First-principles data

Formula & Space group & Case & Functional & Remark & Result \\
\hline
H-atom loss on electron ionization of gaseous GaH$_{2}$(OH$_{2}$) (products: GaH(OH$_{2}$)⁺ + H + 2 e⁻) & - & - & B2GP-PLYP-D3(BJ)//ωB97X-D3(BJ) & not checked against measurements & E$_{th}$ (thermochemical, 0 K) 9.02 eV \\
HfZrO$_{4}$ & Pc & substitutional W on the Hf site, spin magnetic moments of 0 and 1 μB in charge states +2 and +1, respectively & r²SCAN + one-dimensional multiphonon theory with HSE06 coupling & from an extrapolated curve; other routes probably dominate; such values missed their lab check badly, and real capture can be far faster & direct nonradiative multiphonon electron capture cross section at T = 300 K, initial charge state +2 9.8e-19 cm² \\
amorphous 4:2:3 indium-gallium-zinc oxide & - & O atom (neighbours Zn at 1.94 Å (which has 4 O), Ga at 1.99 Å (5 O), In at 2.06 Å (5 O); 2.38 Å from the defect) at an O vacancy holding one H (charge -1; as H on metal; the missing O was bonded to 3 In and 1 Zn; nearest metals In at 2.2 Å, In at 2.2 Å, Zn at 2.3 Å, In at 2.3 Å and Ga at 3.2 Å) & HSE06 on r²SCAN geometries & such values missed their lab check; a learned potential made the glass; it may ionize in a larger cell; metals trap two of the electrons, and in HSE06 such forms are almost never as stable as charge +1; the sign means little, as η is near 1 & nuclear quadrupole coupling constant C_Q of ¹⁷O 4.42 MHz; asymmetry parameter of the nuclear quadrupole interaction 0.99 \\
bare Rh(111) & - & C atom (in CH3; bonded to 3 H, and to 2 Rh of the surface) of reacted AlMe2Cl (split into CH3AlCl (on Rh) and CH3 (on Rh)), coverage 1.01 per nm² & r²SCAN+rVV10 & other products may be lower & shortest C–H bond length 1.09 angstrom; distance from C to its farthest bonded H neighbor 1.17 angstrom; shortest adsorbate–surface C–Rh distance 2.12 angstrom; d$_{max}$(C–Rh) to the surface 2.31 angstrom; height above the topmost non-hydrogen atom of the adsorbate-free surface 1.9 angstrom \\
glassy ZrO$_{2}$ & - & reaction Zr-O + H2O → Zr-OH + H-O of one molecule with one Zr-O bond, bond selected as typical, Zr–O distance 2.05 Å, first shell of 6 O for the attacked Zr and 3 Zr for the leaving O, Zr–O–Zr angles involving the bond 99°, 125° & PBE0-D3(BJ) on r²SCAN+rVV10 geometries & not checked against measurements; a learned potential made the glass; other bonds change too; the search is unsure in glasses with a metal & reactant complex energy with respect to the isolated molecule and the empty glass 0.98 eV \\
AlH(N(CH$_{3}$)$_{3}$)* → AlH* + N(CH$_{3}$)$_{3}$* on the Pt(111) surface & - & - & harmonic transition-state theory on rev-vdW-DF2 & this method missed its lab check on barriers; a pose with a barely broken bond is lower & decadic logarithm of the forward rate coefficient in s⁻¹ at 200 °C 6.0; decadic logarithm of the forward rate coefficient in s⁻¹ at 300 °C 7.2; decadic logarithm of the forward rate coefficient in s⁻¹ at 400 °C 8.1 \\
amorphous Al$_{2}$O$_{3}$ with 7.2×10¹⁴ OH/cm² & - & MoCl5 adsorbed on a full inhibitor layer of aniline (bound by aniline + OH* → C6H6N* + H2O; 4.5 per nm²), 1.11 nm² surface unit cell & rev-vdW-DF2//r²SCAN+rVV10 & not checked against measurements; one patch of a glass that a learned potential made; the slab has a lower form & E$_{ads}$ of the molecule (negative = bound) -0.56 eV \\
Pt5AgSi & P4/mmm & (101) top surface, current in that plane and perpendicular to [010], single crystal with fully diffuse surfaces & r²SCAN + a Boltzmann size-effect model & not checked against measurements; its bulk resistivity comes from a calculation that missed its lab check & resistivity of a 5 nm wide square wire at 295 K 30.7 μΩ·cm; resistivity of a 10 nm wide square wire at 295 K 22.8 μΩ·cm; resistivity of a 20 nm wide square wire at 295 K 18.6 μΩ·cm \\
gas-phase dissociative ionization e⁻ + GaCl3(thf) → GaCl2(thf) + Cl⁺ + 2 e⁻ & - & thf: tetrahydrofuran & B2GP-PLYP-D3(BJ)//ωB97X-D3(BJ) & not checked against measurements & E$_{th}$ (thermochemical, 0 K) 17.39 eV \\
monoclinic HfO$_{2}$ & P2$_{1}$/c & substitutional Hg on the Hf site, net spin moment: 1 μB for charge -3, 0 μB for charge -4, metastable defect configuration for charge -4 & HISS & one charge is never the lowest (negative U); one vibration describes it poorly; such values missed their lab check & Huang-Rhys parameter for charge state -3, from the relaxed geometry of charge state -4 130; ħΩ (charge -3, -3/-4 configuration coordinate) 14 meV; Huang-Rhys parameter for charge state -4, from the relaxed geometry of charge state -3 73; ħΩ (charge -4, -3/-4 configuration coordinate) 19 meV \\
amorphous In-Ga-Zn oxide (In:Ga:Zn = 4:1:1) & - & Zn atom (bonded to 4 O at 1.87 to 2.09 Å), defect-free, quenched sample 4 & r²SCAN with semicore states & such values missed their lab check; a learned potential made the glass & electric quadrupole interaction constant C_Q(⁶⁷Zn) 34.6 MHz \\
dissociation of SiH$_{3}$OC(CH$_{3}$)(CHC(CH$_{3}$)(O))* into acac* and SiH$_{3}$* on Ru/Si-terminated RuSi(110) (CsCl structure) & - & acac: acetylacetonate & rev-vdW-DF2 & it probably has a faster way to split & stretched O-Si bond length in the TS geometry (bond breaking) 2.58 angstrom; imaginary frequency of the transition state (magnitude, rigid slab) 71 1/cm; net charge on the adsorbate at the saddle point (Bader partitioning) -1.24 e; zero-point energy correction to the forward activation energy -0.06 eV \\
amorphous Si$_{3}$N$_{4}$ with areal densities of 4.3 × 10¹⁴ NH$_{2}$/cm² and 4.3 × 10¹⁴ NH/cm² & - & C atom (bonded to 2 H, C and Ga; one of 3 alike) of intact adsorbed GaEt3, coverage = 0.86/nm2 & HSE06 ΔSCF on r²SCAN+rVV10 geometries & its lab check passed, but had no case like this; one small patch, and a learned potential made the glass; the surface is metastable, as it has a lower form & binding energy E$_{b}$ of the carbon 1s level with respect to the vacuum level of the surface without adsorbates (calibrated to one measured line) 287.35 eV \\
polar orthorhombic (Pca21) Hf0.5Zr0.5O2 with Mg on 3.12% of the cation sites and compensating vacancies on 1.56% of the O sites & - & (001) film at 0% biaxial strain, one quasi-random Zr16Hf15MgO63 cell & LDA & not checked against measurements & orientationally averaged static dielectric constant, clamped cell 22.8; static dielectric constant normal to the film at fixed strain 24.0; ⟨ε$_{∞}$⟩ 5.25; static dielectric constant for E ∥ a (long axis), clamped cell 19.9; ε$_{22}$^S (static) 24.5; clamped static relative permittivity along the polar axis c 24.0 \\
an intermediate of the gas-phase ligand exchange Rh(CH2CHCH2)3 + BCl3 → Rh(CH2CHCH2)2Cl + BCl2CH2CHCH2 & - & singlet, with both the old and the new bonds & PBE0-D3(BJ)//ωB97X-D3(BJ) & not checked against measurements & enthalpy minus the summed enthalpies of the isolated reactants, all at 298 K -95.7 kJ mol⁻¹ \\
aqueous complex formation ([Pb(H$_{2}$O)$_{6}$]^2+ + C$_{3}$H$_{4}$N$_{2}$ = [Pb(C$_{3}$H$_{4}$N$_{2}$)(H$_{2}$O)$_{3}$]^2+ + 3 H$_{2}$O) & - & ligand, in any protonation state: imidazole & ωB97M-V/SMD//B3LYP-D4 with no outer waters & this method missed its lab check; the method's mean absolute error on like measurements is 8.1 log units & common logarithm of the equilibrium binding constant at 25 °C 3.3; standard Gibbs free energy of reaction at 25 °C -19.0 kJ mol⁻¹ \\